* Ta$_{3}$WN$_{4}$ (P2/m): PET-OMat-S (machine-learned potential) (remark: without LO-TO splitting) highest zone-center phonon frequency 574 cm⁻¹